## regular Hf atom (as a self-trapping site) near the interface of La-doped HfO2/SiO2 on Si(001), in a-HfO2, 0.7 Å from interface 2, the first SiO2–HfO2 interface, 5-fold O-coordinated site
DFT-HSE06 results
remark: one site in one model
net spin magnetic moment in charge state 0: 0.00 Bohr magnetons

## O vacancy with Mg in place of Hf beside it near the interface of monoclinic HfO2(001) on amorphous SiO2, within monoclinic HfO2, 0.2 Å away from interface no. 1
DFT-HSE06 results
remark: one site in one model
net spin magnetic moment in charge state -1: 1 Bohr magnetons
highest Hirshfeld atomic spin density, on Si, q = -1: 0.63 Bohr magnetons

## Si DB (3 N back-bonds) with As on the Si site, Si3N4 on polar Al0.25Ga0.75N, near-interface, 5.1 Å into amorphous Si3N4 from interface 2 (N face, (000-1), of Al0.25Ga0.75N)
DFT-HSE06 results
remark: one site in one model
net spin magnetic moment in charge state 0: 0.00 Bohr magnetons
distance from the As atom to its nearest bonded neighbor, N, in the 0 charge state: 1.808 Å
net atomic charge on the As atom from IAO population analysis, charge state 0: 0.99 e

## Mo on Al's site near the interface of amorphous Al2O3 on monolayer MoS2, 2.3 Å into the amorphous Al2O3 from interface 1, at a site bonded to 4 O
HSE06+D3(BJ) results
remark: one site in one model
net spin magnetic moment in charge state +1: 2 Bohr magnetons
distance from the Mo atom to its nearest bonded neighbor, O, in the +1 charge state: 1.859 Å
net atomic charge on the Mo atom from IAO population analysis, charge state +1: 1.65 e
highest Hirshfeld atomic spin density, on Mo, q = +1: 1.59 Bohr magnetons

## a Ge dangling bond (backed by two Si and one Ge) with N in place of the Ge near the interface of SiO2 on relaxed Si0.75Ge0.25(001), 0.9 Å into the Si0.75Ge0.25 from interface 1
DFT-HSE06 results
remark: one site in one model
net spin magnetic moment in charge state -1: 1 Bohr magnetons
distance from the N atom to its nearest bonded neighbor, Si, in the -1 charge state: 1.680 Å
net atomic charge on the N atom from IAO population analysis, charge state -1: -1.07 e
highest Hirshfeld atomic spin density, on Ge, q = -1: 0.30 Bohr magnetons

## isolated Pt adatom on an unsupported 1T-HfSe2 monolayer
DFT-HSE06 results
remark: such sites, shapes and spins missed their lab check
net spin polarization N_↑ − N_↓ in the +2 charge state: 2 Bohr magnetons
distance from Pt to the nearest Se atom, charge state q = +2: 2.42 Å
vertical distance of Pt above the outermost atomic plane, charge +2: 0.36 Å
atomic charge of Pt by Bader partitioning, total charge +2: -0.40 e
net spin polarization N_↑ − N_↓ in the +1 charge state: 1 Bohr magnetons
distance from Pt to the nearest Se atom, charge state q = +1: 2.41 Å

## V_O with 2 N substituting for 2 adjacent O, near the amorphous ZrO2/amorphous Al2O3 interface, a-Al2O3 side of interface 1, d = 0.1 Å
DFT-HSE06 results
remark: one site in one model; involves a charge at which two N have bonded as N2 or its anion
net spin magnetic moment in charge state +2: 0.00 Bohr magnetons

## In on Al's site near the interface of Al2O3 on As-terminated In0.5Ga0.5As(001), in amorphous Al2O3, 5.1 Å from interface 1, where the upper (001) face of In0.5Ga0.5As, terminated by As, meets Al2O3, with 5 bonds to O
DFT-HSE06 results
remark: one site in one model
net spin magnetic moment in charge state 0: 0.00 Bohr magnetons
distance from the In atom to its nearest bonded neighbor, O, in the 0 charge state: 2.009 Å
net atomic charge on the In atom from IAO population analysis, charge state 0: 1.33 e